DFT results

MgCdHg2Te4 (space group I-42m) | PBEsol | compression modulus: 40 GPa
LaZnAsO (space group R-3m) | PBEsol | compression modulus: 92 GPa
Hg3ZnS2Te2 (space group Amm2) | PBEsol | compression modulus: 51 GPa
BiAlF6 (space group R-3) | vdW-DF3-opt2 (remark: doubtful: it relaxed to a cell whose proportions differ from the given one's by over 8%) | compression modulus: 28 GPa
ScV3B8 (space group P6/mmm) | PET-OMat-S (machine-learned potential) | compression modulus: 248 GPa
SrSnF6 (space group R-3) | SevenNet-l3i5 (machine-learned potential) | compression modulus: 10 GPa
NbPd6Sn (space group P4/mmm) | PBEsol | compression modulus: 197 GPa
Al4CSO3 (space group Cmc21) | MACE-MPA-0+D3(BJ) (machine-learned potential) | compression modulus: 124 GPa
ScNiGe (space group P63mc) | PET-OMat-S (machine-learned potential) | compression modulus: 112 GPa
In5P3As2 (space group Imm2) | r²SCAN | compression modulus: 64 GPa
LaFe2C2 (space group I4/mmm) | MACE-MPA-0 (machine-learned potential) | compression modulus: 145 GPa
NiWF6 (space group R-3) | MACE-MPA-0 (machine-learned potential) | compression modulus: 27 GPa
ZnHg3S3Se (space group R3m) | PBEsol | compression modulus: 60 GPa
MgCuPdAu (space group Pmmm) | HSE06 | compression modulus: 121 GPa
Ag9Au (space group P4/mmm) | PBEsol | compression modulus: 125 GPa
NbIr4 (space group I4/m) | HSE06 | compression modulus: 348 GPa
Y2In2Se (space group R-3m) | PBEsol | compression modulus: 68 GPa
CsKS (space group F-43m) | PBEsol | compression modulus: 18 GPa
BSiPN4 (space group R3) | PET-OMat-S (machine-learned potential) | compression modulus: 205 GPa
KCdBiCl6 (space group P312) | HSE06 | compression modulus: 14 GPa
rock-salt NaBr (space group Fm-3m) | AFQMC | compression modulus: 23 GPa; vs experimental value: bulk modulus = 20.7 GPa (adiabatic)
Mg2CoAg (space group P4/mmm) | r²SCAN (remark: doubtful: a missing or small moment may come from starting with too little spin, or none) | compression modulus: 86 GPa
Mo6IrAl (space group Pm-3) | PBEsol | compression modulus: 272 GPa
TiPtZn (space group Cmcm) | PBEsol | compression modulus: 175 GPa
Hf2TiS3Se2Te (space group Cm) | rVV10 | compression modulus: 34 GPa
Rh3ZnGa2 (space group P4/mmm) | HSE06 | compression modulus: 205 GPa
TaPt (space group Pmma) | PBEsol | compression modulus: 270 GPa
W3Al4 (space group I4/mmm) | SevenNet-0 (machine-learned potential) | compression modulus: 135 GPa
In3AlSb2As2 (space group Pmm2) | MACE-MPA-0 (machine-learned potential) | compression modulus: 47 GPa
CdHg3ZnSTe4 (space group Cm) | Stillinger-Weber (force field) | compression modulus: 48 GPa
MgHgS2 (space group Pmc21) | PBEsol | compression modulus: 58 GPa
RhPt2Si (space group C2/m) | PBEsol | compression modulus: 247 GPa